Simulation summary

Ti3AlC4 (space group Pm-3m) | r²SCAN, for the best-conducting or the mean polarisation (remark: above a zero of ε1 at 1.57 eV that is too damped to count) | lowest plasmon energy for the most conductive or the average polarisation: 7.73 eV